Calculated properties

Crystal & Symmetry & Theory & Net moment [μB per atom] \\
\hline
BaSrMg4N4 & P-3m1 & r2SCAN+rVV10 & 0.0 \\
HfRu2Si2 & I4/mmm & r2SCAN & 0.0 \\
Cr2Si & I4/mmm & revTPSS & 0.0 \\
In6AlAs7 & R3 & r2SCAN+rVV10 & 0.0 \\